We ran optB88-vdW on LaYN2 [P4/mmm] (1 + 1 superlattice) and found that its density of states within about 0.4 eV of the Fermi energy is 0.179 states/eV per atom.
When Ga2ZnCu4Mn [P4/mmm] is calculated with WC, the net spin moment is 0.40 μ_B/atom.
When PtNiTi6 [Pm-3] ((1+1) SL) is calculated with HSE06 (remark: doubtful: it includes the strain energy of another functional's geometry), the enthalpy of formation is -0.40 eV per atom.
When NiPt2PdSiGe [P3m1] ((1+1) SL) is calculated with WC, the computed energy gap is 0.00 eV.
When cesium cyanide [R3m] is calculated with DD-PBE0, the median photon energy of the optical transitions is 15.21 eV.
When Mn2CoIn [F-43m] is calculated with MS2 (remark: not the ground state), the density of states within about 0.4 eV of the Fermi energy is 0.628 states/eV per atom, the spin polarization near EF is -17.28 % and the highest spin moment of any atom is 3.453 μ_B.
We ran OFR2 on Au3Pt [R-3m] and found that its computed energy gap is 0.00 eV.
When CaIrPtSi2 [P4/nmm] is calculated with rMS-RPBEl (remark: doubtful: it includes the strain energy of another functional's geometry), the enthalpy of formation is -0.91 eV per atom.
When Ca2LiNaCl6 [R3] ((1+1) SL) is calculated with PBEsol, the mean atomic volume is 24.3 Å^3/atom.
When Cu3In [I4/mmm] is calculated with r²SCAN+D3(BJ) (remark: doubtful: it includes the strain energy of another functional's geometry), the enthalpy of formation is 0.01 eV per atom.
When AlLaTeSe [Pm] ((3+3) SL) is calculated with PBEsol, the mean atomic volume is 26.2 Å^3/atom.
When beta-cobalt is calculated with GW (G0W0@PBEsol), the density of states within about 0.4 eV of the Fermi energy is 1.083 states/eV per atom and the spin polarization near EF is -67.43 %.
We ran rVV10 on Y2H2ClI3 [P3m1] and found that its enthalpy of formation is -1.59 eV per atom.
When Mg2Ag2AsP [P4/nmm] (2 + 2 superlattice) is calculated with PET-OMAD-S (machine-learned potential), the bulk modulus K is 76 GPa.
When AuPdLi [Imma] ((1+1) SL) is calculated with rSCAN, the density of states within about 0.4 eV of the Fermi energy is 0.341 states/eV per atom.
When a nanosheet of Ge2SeTe is calculated with mTASK (remark: doubtful), the E_vac − E_CBM is 2.66 eV.